Simulation summary

Mn4FeRu3Ni4Sn4 (space group P-43m) / r2SCAN meta-GGA / density of states within about 0.4 eV of the Fermi energy: 0.360 states/eV per atom / spin polarization around the Fermi energy: 40.06 % / maximum atom-resolved spin moment: 3.800 μ_B